HSE06 gives Ti₂WCo in Cmmm a volume of 15 Å³ per atom.
PBEsol predicts that a vanadium-for-Ti substitution in TiNbSi₂As₂ in P4mm (1 in every 4 substituted) has a substitution energy of 0.7 eV.
SOGGA gives a neutral vacancy on the Bi sublattice (VBi) in Pd₃Au₄Bi in I4/mmm (cell size N_atoms = 32) a density of states within about 0.4 eV of the Fermi level of 0.562 states/eV per atom.
vdW-DF-C09 predicts that a Ga-for-B substitution (GaB) in orthorhombic RuB₂ (12.5% Ga doping) has a density of states within about 0.4 eV of the Fermi level of 0.277 states/eV per atom.
PBEsol predicts that Cs₄Rb₄ZnHgBi₄ in C2/m has a transverse speed of sound in a polycrystal of 0.918 km/s and an elastic Debye temperature of 82.24 K.
N12 gives Rb₄HfTe₄ in I4̄2m (remark: doubtful) a hole mass (harmonic mean over directions) of 3.395 m_e.
PBEsol gives a neutral vacancy on the Hf sublattice (VHf) in HfTaC₂ in R3̄m (cell size N_atoms = 28) a density of states within about 0.4 eV of the Fermi level of 0.215 states/eV per atom.
GW (G0W0@r2SCAN) predicts that a Sc-for-Ba substitution (ScBa) in double perovskite Ba₂InTaO₆ (1 in every 8 substituted) has a calculated widest gap near the Fermi level of 4.133 eV.